DFT results

SiH2Cl adsorbed on Ru/Si-terminated CsCl-type RuSi(110) precovered with 14.4 Si per nm², 0.97 nm² cell
functional: rev-vdW-DF2
remark: this method missed its lab check on clean surfaces; the surface itself rearranges
formation energy (against SiH4(g), HCl(g) and H2(g)): -1.24 eV
change in adsorption energy from the clean surface (positive if weaker): 0.99 eV

Zn on Si's site near the interface of amorphous SiO2 on amorphous InGaZnO4 (model 2), 1.6 Å into the amorphous SiO2 from interface 2, at a site bonded to 4 O, Fermi level at the VBM of amorphous InGaZnO4, against hcp Zn and Si
functional: HISS
remark: one site in one model; includes a wider rearrangement of the stack; not converged with the cell's size; a hybrid's energy for a metal is a doubtful reference; not checked against measurements
formation energy (charge +2): 4.84 eV
formation energy (charge +1): 5.76 eV
formation energy (charge 0): 7.66 eV
formation energy (charge -2): 11.04 eV

vacant oxygen site near the boundary between the Al<sub>2</sub>O<sub>3</sub> overlayer and arsenic-terminated GaAs(001), 2.2 Å into the amorphous Al2O3 from interface 1, the upper As-terminated (001) face of GaAs against Al2O3, at a site bonded to 4 Al, Fermi level at the VBM of GaAs, against O2 molecules
functional: HSE
remark: one site in one model; includes a wider rearrangement of the stack; not converged with the cell's size; not checked against measurements
formation energy (charge 0): 6.01 eV

V_Si near the interface of ZrO<sub>2</sub>/SiO<sub>2</sub> on Si(001), interface 1, upper Si (001) face/SiO<sub>2</sub>, 1.7 Å on the Si side, 4 Si coordination at the site, E<sub>F</sub> = E<sub>V</sub> of Si, vs. Si
functional: r²SCAN
remark: one site in one model; a nearby site is lower; a lower state of another sort isn't counted; the defect moves or rebonds away from this site; includes a wider rearrangement of the stack; not checked against measurements
formation energy (charge +1): 3.34 eV

F interstitial in 1:4:1 (In:Ga:Zn) amorphous In-Ga-Zn oxide, site where it relaxes to a fluoride ion in the -1 charge state, F coordinated to two Ga (1.94, 2.19 Å) and one In (2.22 Å), Fermi level at the CBM, referenced to ½F<sub>2</sub>
functional: HISS
remark: a learned potential made the glass; not checked against measurements; one site in one model; includes a lasting rearrangement of the glass
formation energy (charge -1): -3.82 eV

SiH3 adsorbed on Ni/Si-terminated NiSi(111) precovered with 1.9 dmap per nm², 1.54 nm² cell, dmap: 1-dimethylamino-2-propoxide
functional: rev-vdW-DF2
remark: this method missed its lab check on clean surfaces; the layer has a lower arrangement that the search missed
formation energy (against SiH4(g) and H2(g)): -0.88 eV

extra hydrogen atom in an interstitial position near the boundary between Al<sub>2</sub>O<sub>3</sub> (amorphous) and In<sub>2</sub>O<sub>3</sub>(001) (bixbyite), 2.3 Å into the bixbyite In2O3 from interface 1, bonded to 1 O at charge +1, bonded to 2 In at charge -1, Fermi level at the VBM of bixbyite In2O3, against H2 molecules
functional: r²SCAN
remark: one site in one model; its depth differs with its charge; not checked against measurements
formation energy (charge -1): 3.34 eV

Ni(tmeda)(C2H4)Cl adsorbed on Al-terminated Ni2Al3(10-11), tmeda: tetramethylethylenediamine
functional: rev-vdW-DF2
remark: this method missed its lab check; some starts fell apart, so it may be short-lived
formation energy (against Ni(s), CH4(g), NH3(g), HCl(g) and H2(g)): 4.45 eV

extra carbon atom in an interstitial position near the SiO<sub>2</sub>/SiC(1-100) boundary (4H polytype), 0.6 Å into the amorphous SiO2 from interface 2, bonded to 1 C + 1 O at charge +2, bonded to 1 C + 2 Si at charge -2, Fermi level at the VBM of 4H-SiC, against graphite
functional: HISS
remark: one site in one model; not converged with the cell's size; not checked against measurements
formation energy (charge -2): 10.04 eV

CHCHCCHCCH(ads) on Rh(100)
functional: r²SCAN+rVV10//rev-vdW-DF2
remark: the same calculation in rev-vdW-DF2 missed its lab check
formation energy (against CH4(g) and H2(g)): 5.48 eV

Hf(HN(CH3)2)(N(CH3)2)3N adsorbed on Hf/N-terminated HfN(100)
functional: r²SCAN+rVV10//rev-vdW-DF2
remark: the same calculation in rev-vdW-DF2 missed its lab check
formation energy (against Hf(s), CH4(g), NH3(g) and H2(g)): 1.29 eV

magnesium on the gallium site near the interface of a-Al<sub>2</sub>O<sub>3</sub> on a-InGa<sub>3</sub>Zn<sub>2</sub>O<sub>8</sub>, 0.3 Å into the amorphous InGa3Zn2O8 from interface 1, at a site bonded to 4 O, Fermi level at the VBM of amorphous InGa3Zn2O8, against hcp Mg and α-Ga
functional: HISS
remark: one site in one model; a hybrid's energy for a metal is a doubtful reference; not checked against measurements
formation energy (charge 0): 0.50 eV
formation energy (charge -1): 2.19 eV

SiHI<sub>2</sub> on Si-terminated TaSi<sub>2</sub>(10-12) with 3.9 preadsorbed N(CH<sub>3</sub>)<sub>2</sub> per nm², surface cell area 1.53 nm²
functional: optB88-vdW//rev-vdW-DF2
remark: the same calculation in rev-vdW-DF2 missed its lab check on clean surfaces; the layer rearranges into a higher form than its reference, and a lower one may exist
formation energy (against HI(g), SiH4(g) and H2(g)): -1.53 eV

H_i near the SiO<sub>2</sub>/Si<sub>0.75</sub>Ge<sub>0.25</sub>(110) interface, Si<sub>0.75</sub>Ge<sub>0.25</sub> strained to Si, 0.3 Å into the Si0.75Ge0.25 from interface 1, bonded to 2 Si at charge +1, bonded to 1 Si at charge -1, Fermi level at the VBM of Si0.75Ge0.25, against H2 molecules
functional: HSE
remark: one site in one model; not checked against measurements
formation energy (charge +1): 0.71 eV
formation energy (charge -1): 1.76 eV

Zn on Al's site near the interface of amorphous Al2O3 on amorphous In3GaZn2O8, 1.3 Å into the amorphous Al2O3 from interface 1, at a site bonded to 4 O, Fermi level at the VBM of amorphous In3GaZn2O8, against hcp Zn and fcc Al
functional: HSE
remark: one site in one model; includes a wider rearrangement of the stack; a hybrid's energy for a metal is a doubtful reference; not checked against measurements
formation energy (charge +1): 4.55 eV

H interstitial in 3:1:2 (In:Sn:Zn) amorphous In-Sn-Zn oxide, site mean, E<sub>F</sub> set to the CBM, μ = ½E(H<sub>2</sub>)
functional: HISS
remark: a learned potential made the glass; not checked against measurements
formation energy (charge +1): -0.74 eV
formation energy (charge -1, counting only the hydride at -1): 0.95 eV

Al(CH3) adsorbed on Al-terminated γ-TiAl(110) precovered with 15.3 Al per nm², surface cell area 1.37 nm²
functional: r²SCAN+rVV10//rev-vdW-DF2
remark: the same calculation in rev-vdW-DF2 missed its lab check on clean surfaces; the slab's lower magnetic state isn't used
formation energy (against Al(s), CH4(g) and H2(g)): -0.28 eV
change in adsorption energy from the clean surface (positive if weaker): 0.05 eV

an O vacancy near the interface of monoclinic ZrO2(001) on amorphous SiO2, 2.6 Å into the monoclinic ZrO2 from interface 2, at a site bonded to 4 Zr, Fermi level at the VBM of monoclinic ZrO2, against O2 molecules
functional: r²SCAN
remark: one site in one model; not checked against measurements
formation energy (charge +2): 0.07 eV
formation energy (charge +1): 3.11 eV
formation energy (charge 0): 6.37 eV

interstitial O near the interface of amorphous ZrO2 on amorphous Al2O3, 2.7 Å into the amorphous ZrO2 from interface 1, bonded to 1 Al + 1 O at charge +2, bonded to 3 Al at charge -2, Fermi level at the VBM of amorphous ZrO2, against O2 molecules
functional: HISS
remark: one site in one model; includes a wider rearrangement of the stack; not converged with the cell's size; its depth differs with its charge; not checked against measurements
formation energy (charge -1): 3.70 eV
formation energy (charge -2): 5.47 eV

interstitial O in amorphous InGaZnO4 (cooled at 3 K/ps), at a site where it rests at charge 0 as a peroxide ion, with O bonded to In at 2.19 Å, In at 2.22 Å, Zn at 2.26 Å, and O bonded to Ga at 2.10 Å, Zn at 2.11 Å, Fermi level at the conduction band minimum, against ½O2
functional: DD-PBE0
remark: a learned potential made the glass; not checked against measurements, and a related check on crystals missed; one site in one model
formation energy (charge -2): -2.24 eV

interstitial H near the Al<sub>2</sub>O<sub>3</sub>–InP(001) interface (In-terminated InP), 9.1 Å into the InP from interface 1, the upper cation-terminated (001) face of InP against Al2O3, bonded to 1 P at charge +1, bonded to 1 In at charge -1, Fermi level at the VBM of InP, against H2 molecules
functional: HSE
remark: one site in one model; not checked against measurements
formation energy (charge +1): 0.16 eV
formation energy (charge 0): 1.72 eV

OH on Ir(111) with 2.5 Me-amd nm⁻² preadsorbed, 1.61 nm² cell, Me-amd: N,N'-dimethylacetamidinate
functional: r²SCAN+rVV10//rev-vdW-DF2
remark: the same calculation in rev-vdW-DF2 missed its lab check on clean surfaces
formation energy (against H2O(g) and H2(g)): 0.11 eV

chlorine interstitial defect in a-In-Zn-O, In/Zn = 5/1, at a site where it rests at charge -1 as a chloride ion, with Cl bonded to In at 2.65 Å, In at 2.74 Å, In at 2.82 Å, In at 2.93 Å, Fermi level at the conduction band minimum, against ½Cl2
functional: HSE
remark: a learned potential made the glass; not checked against measurements; one site in one model; includes a lasting rearrangement of the glass
formation energy (charge -1): 0.16 eV

an O vacancy near the interface of HfO2 on GaN(0001), 1.5 Å into the amorphous HfO2 from interface 2, the N face, (000-1), of GaN against HfO2, at a site bonded to 3 Hf, Fermi level at the VBM of GaN, against O2 molecules
functional: HSE
remark: one site in one model; not checked against measurements
formation energy (charge +1): 3.70 eV
formation energy (charge -1): 9.80 eV
formation energy (charge -2): 13.82 eV